r2SCAN meta-GGA gives Ti₄RhN₂ (space group Cmcm, no. 63) a volume-normalised absorption cross-section of a small spherical particle in water over 400–700 nm of 15 μm²/μm³ and a volume-normalised absorption cross-section of a small spherical particle in water over 700–1350 nm of 4.0 μm²/μm³.
r2SCAN meta-GGA gives GdCoC (space group P4₂/mmc, no. 131) a volume-normalised absorption cross-section of a small spherical particle in water over 400–700 nm of 17 μm²/μm³ and a volume-normalised absorption cross-section of a small spherical particle in water over 700–1350 nm of 4.9 μm²/μm³.
r2SCAN meta-GGA predicts that V₂CrSi (space group Ama2, no. 40) has a volume-normalised absorption cross-section of a small spherical particle in water over 400–700 nm of 8.9 μm²/μm³ and a volume-normalised absorption cross-section of a small spherical particle in water over 700–1350 nm of 3.1 μm²/μm³.
r2SCAN meta-GGA predicts that SrPd₅P₂ (space group Immm, no. 71) has a volume-normalised absorption cross-section of a small spherical particle in water over 400–700 nm of 21 μm²/μm³ and a volume-normalised absorption cross-section of a small spherical particle in water over 700–1350 nm of 8.2 μm²/μm³.
r2SCAN meta-GGA gives SrPd₄Si₂ (space group P4₂/mnm, no. 136) a volume-normalised absorption cross-section of a small spherical particle in water over 400–700 nm of 23 μm²/μm³ and a volume-normalised absorption cross-section of a small spherical particle in water over 700–1350 nm of 5.0 μm²/μm³.
r2SCAN meta-GGA predicts that YPdCu (space group Cmcm, no. 63) has a volume-normalised absorption cross-section of a small spherical particle in water over 400–700 nm of 21 μm²/μm³ and a volume-normalised absorption cross-section of a small spherical particle in water over 700–1350 nm of 5.8 μm²/μm³.
r2SCAN meta-GGA gives HfNbMo (space group Amm2, no. 38) a volume-normalised absorption cross-section of a small spherical particle in water over 400–700 nm of 10 μm²/μm³ and a volume-normalised absorption cross-section of a small spherical particle in water over 700–1350 nm of 3.3 μm²/μm³.
r2SCAN meta-GGA predicts that Ta₃SbS₈ (space group P6₃mc, no. 186) has a volume-normalised absorption cross-section of a small spherical particle in water over 400–700 nm of 15 μm²/μm³ and a volume-normalised absorption cross-section of a small spherical particle in water over 700–1350 nm of 8.7 μm²/μm³.
r2SCAN meta-GGA predicts that BaLaN₄ (space group C2, no. 5) has a volume-normalised absorption cross-section of a small spherical particle in water over 400–700 nm of 40 μm²/μm³ and a volume-normalised absorption cross-section of a small spherical particle in water over 700–1350 nm of 8.1 μm²/μm³.
r2SCAN meta-GGA gives Zr₃Zn₂Al (space group P4/mmm, no. 123) a volume-normalised absorption cross-section of a small spherical particle in water over 400–700 nm of 15 μm²/μm³ and a volume-normalised absorption cross-section of a small spherical particle in water over 700–1350 nm of 5.7 μm²/μm³.
r2SCAN+rVV10 predicts that SrBi (space group P4/mmm, no. 123) has a volume-normalised absorption cross-section of a small spherical particle in water over 400–700 nm of 25 μm²/μm³ and a volume-normalised absorption cross-section of a small spherical particle in water over 700–1350 nm of 5.3 μm²/μm³.
r2SCAN meta-GGA gives Cu2Ag7 (space group C2/m) a volume-normalised absorption cross-section of a small spherical particle in water over 400–700 nm of 41 μm²/μm³ and a volume-normalised absorption cross-section of a small spherical particle in water over 700–1350 nm of 0.49 μm²/μm³.
r2SCAN meta-GGA predicts that ScNiGe3 (space group Cmmm) has a volume-normalised absorption cross-section of a small spherical particle in water over 400–700 nm of 13 μm²/μm³ and a volume-normalised absorption cross-section of a small spherical particle in water over 700–1350 nm of 3.7 μm²/μm³.
r2SCAN meta-GGA gives ZrNi₂Au (space group I4̄m2, no. 119) a volume-normalised absorption cross-section of a small spherical particle in water over 400–700 nm of 7.9 μm²/μm³ and a volume-normalised absorption cross-section of a small spherical particle in water over 700–1350 nm of 3.1 μm²/μm³.
r2SCAN meta-GGA gives LaNbSn₃ (space group P6₃/mmc, no. 194) a volume-normalised absorption cross-section of a small spherical particle in water over 400–700 nm of 10 μm²/μm³ and a volume-normalised absorption cross-section of a small spherical particle in water over 700–1350 nm of 3.4 μm²/μm³.
r2SCAN+rVV10 predicts that Sn4Bi (space group R-3m) has a volume-normalised absorption cross-section of a small spherical particle in water over 400–700 nm of 5.2 μm²/μm³ and a volume-normalised absorption cross-section of a small spherical particle in water over 700–1350 nm of 1.3 μm²/μm³.
r2SCAN meta-GGA gives Sc₂FePt (space group P4/mmm, no. 123) a volume-normalised absorption cross-section of a small spherical particle in water over 400–700 nm of 23 μm²/μm³ and a volume-normalised absorption cross-section of a small spherical particle in water over 700–1350 nm of 5.8 μm²/μm³.
r2SCAN meta-GGA predicts that ScHf3Ir4 (space group Pmmm) has a volume-normalised absorption cross-section of a small spherical particle in water over 400–700 nm of 14 μm²/μm³ and a volume-normalised absorption cross-section of a small spherical particle in water over 700–1350 nm of 5.8 μm²/μm³.
r2SCAN meta-GGA predicts that Ta3Ru2Rh (space group P4/mmm) has a volume-normalised absorption cross-section of a small spherical particle in water over 400–700 nm of 9.3 μm²/μm³ and a volume-normalised absorption cross-section of a small spherical particle in water over 700–1350 nm of 5.0 μm²/μm³.
r2SCAN meta-GGA predicts that DyZn5 (space group P6/mmm) has a volume-normalised absorption cross-section of a small spherical particle in water over 400–700 nm of 11 μm²/μm³ and a volume-normalised absorption cross-section of a small spherical particle in water over 700–1350 nm of 5.8 μm²/μm³.
r2SCAN meta-GGA predicts that AgZnAl4 (space group C2/m) has a volume-normalised absorption cross-section of a small spherical particle in water over 400–700 nm of 5.6 μm²/μm³ and a volume-normalised absorption cross-section of a small spherical particle in water over 700–1350 nm of 1.7 μm²/μm³.
r2SCAN meta-GGA predicts that LaPd₁₀Cu₂ (space group Fmmm, no. 69) has a volume-normalised absorption cross-section of a small spherical particle in water over 400–700 nm of 15 μm²/μm³ and a volume-normalised absorption cross-section of a small spherical particle in water over 700–1350 nm of 5.1 μm²/μm³.
r2SCAN meta-GGA gives Nb₄AuSiC₂ (space group P6̄m2, no. 187) a volume-normalised absorption cross-section of a small spherical particle in water over 400–700 nm of 13 μm²/μm³ and a volume-normalised absorption cross-section of a small spherical particle in water over 700–1350 nm of 4.4 μm²/μm³.
r2SCAN meta-GGA predicts that SrCa2Au4 (space group Immm) has a volume-normalised absorption cross-section of a small spherical particle in water over 400–700 nm of 26 μm²/μm³ and a volume-normalised absorption cross-section of a small spherical particle in water over 700–1350 nm of 9.7 μm²/μm³.